Crystal & Symmetry & System & measured & Method & Remark & Result \\
\hline
TiMoC2 & R-3m & Nb_Mo defect, 1-in-7 replacement & - & PET-OMAD-S (machine-learned potential) & - & substitutional energy -1.24 eV \\
TaCoCuAl & P4mm & (110) facet, t_film = 4.0 Å & - & HSE06 & - & workfunction 4.54 eV \\
BaSrZn2 & P4/mmm & - & - & r2SCAN & - & electronic DOS in a window of about ±0.4 eV centered on the Fermi energy 0.749 states/eV per atom \\
TaVO5 & Pnma & Sn_V defect, 1-in-4 replacement & - & r2SCAN & doubtful & substitutional energy 6.43 eV \\
Ba2Bi2NiTe2O12 & R-3 & - & - & PBEsol & - & atomic volume 13.4 Å3/atom \\
Pt5CdP & P4/mmm & Al substituting for Cd, 1 in 4 & - & HSE06 & - & electronic DOS in a window of about ±0.4 eV centered on the Fermi energy 0.260 states/eV per atom \\
tetragonal SrHfO3 & I4/mcm & C substituting for O (6-fold site), 1 in 18 & undoped SrHfO3 (cubic perovskite, Pm-3m): band gap 6.1 eV & HSE06 & doubtful & computed widest gap in the density of states around E_F 1.818 eV \\
ordered Ta1.5Nb0.5VC3 & P3m1 & neutral v_C defect (site 6 of 6), 48 atoms per supercell & - & r2SCAN & - & electronic DOS in a window of about ±0.4 eV centered on the Fermi energy 0.375 states/eV per atom \\
ordered Ba0.875Ca0.125 & Fm-3m & neutral Ba_Ca defect, 32 atoms per supercell & - & HSE06 & - & electronic DOS in a window of about ±0.4 eV centered on the Fermi energy 1.398 states/eV per atom \\
akimotoite (magnesium metasilicate) & R-3 & Rh_Mg defect, 1-in-14 replacement & undoped MgSiO3 (enstatite, Pbca): band gap 8.8 eV (300 K, normal-incidence specular reflectance) & HSE06 & doubtful & computed widest gap in the density of states around E_F 2.212 eV \\
Sc7Rh2Se2 & Imm2 & (010) surface, 14.0 Å film & - & vdW-DF3-opt2 & - & electronic DOS in a window of about ±0.2 eV centered on the Fermi energy 1.009 states/eV per atom \\
MnRhTe & - & thin film exposing the (110) face, thickness t ≈ 11 Å (ordered-cell indices), Ni substitution at the outermost Mn sites & - & PBEsol & - & net magnetization 0.77 μ_B/atom \\
RuNi8 & I4/mmm & - & - & r2SCAN & - & net magnetization 0.86 μ_B/atom \\
VAu6Ag & P4/mmm & neutral v_Au defect (next to 8 Au and 4 V), 32 atoms per supercell, pure elements as reference & - & HSE06 & doubtful: it includes the strain energy of another functional's geometry & defect formation enthalpy ΔH_f 0.58 eV \\
Pd2Au2Ag3 & C2/m & (100) facet, t_film = 8.8 Å & - & MS-B86bl & doubtful: it includes the strain energy of another functional's geometry & E_surf 1.33 J/m² \\
Fe4Pt & I4/m & Zn_Pt defect, 1-in-5 replacement & - & HSE06 & doubtful: it includes the strain energy of another functional's geometry & substitutional energy 1.07 eV \\
Sr2AgZn4Ga3 & P-4m2 & neutral Zn_i defect, 30 atoms per supercell & - & r2SCAN+rVV10 & - & electronic DOS in a window of about ±0.4 eV centered on the Fermi energy 0.384 states/eV per atom \\
CdZn2SSe2 & I-4m2 & (100) surface, 4.0 Å film & - & PET-MAD-S 1.6+D3(BJ) (machine-learned potential) & - & E_surf 0.48 J/m² \\
CaZn3Ge2 & C2/m & (100) facet, t_film = 21.5 Å & - & HSE12s & - & electronic DOS in a window of about ±0.2 eV centered on the Fermi energy 0.217 states/eV per atom \\
Cs2CuAgO2 & Fmmm & - & - & LDA & - & alloy formation enthalpy from the I4/mmm parent compounds CsAgO and CsCuO -7.882 meV atom⁻¹ \\
USbAsO6 & Cm & two-dimensional (2D) nanosheet, 2 monolayers & - & r2SCAN+D3(BJ)-ATM & doubtful & E_vac − E_VBM 5.72 eV \\
FePtNi2 & I-4m2 & (100) facet, t_film = 7.3 Å & - & mTASK & - & computed energy band gap 0.00 eV \\
Ba2MgS2I2 & I4/mmm & (100) surface, 5.0 Å film & - & HSE06 & - & nearest-neighbor distance averaged over all atoms 2.936 Å; film thickness (nucleus to nucleus) 3.938 Å; separation of the closest pair of atoms 2.441 Å \\
Cd2Zn5S7 & R3m & N_S defect (site 5 of 7), 1-in-21 replacement & - & vdW-DF-C09 & doubtful: the moment doesn't fit the electron count, so bands are partly filled on this k-mesh & cell spin magnetic moment 0.502 μB; maximum local spin moment 0.087 μB \\
open-framework elemental silicon (Si24) & Cmcm & Ag_Si defect (site 1 of 3), with 8.33% silver & - & HSE06 & - & computed energy of the lowest unoccupied state relative to the highest occupied state 0.000 eV \\
Y2PdCu3Ga4 & C222 & Si substituting for Ga (site 3 of 3), 1 in 12 & - & PET-OMat-S (machine-learned potential) & - & substitutional energy -0.47 eV \\
ScHf4Zn5 & P4/mmm & (110) surface, 9.2 Å film & - & r2SCAN+SOC & doubtful: it includes the strain energy of another functional's geometry & E_surf 1.82 J/m² \\
NiFe & - & thin film exposing the (110) face, slab thickness ca. 9 Å, Miller indices {100} in the underlying cubic lattice, Ru substitution at the outermost Fe positions & - & WC & - & workfunction 4.97 eV \\
ordered Mg0.25Cd0.75Te & Pm & neutral V_Cd defect (site 1 of 3), 32 atoms per supercell & - & DD-r2SCANH & doubtful & cell spin magnetic moment 2 μB \\
Rb2Hg2SnI4 & I4/mmm & (101) surface, 6.3 Å film & - & rMS-RPBEl & - & E_vac − E_VBM 4.48 eV \\
BaZn2Al & R-3m & - & - & r2SCAN & - & E_form -0.23 eV per atom \\
NbFeGe & Pnma & (010) surface, 7.6 Å film & - & r2SCAN & - & nearest-neighbor distance averaged over all atoms 2.454 Å; film thickness (nucleus to nucleus) 6.384 Å; separation of the closest pair of atoms 2.338 Å \\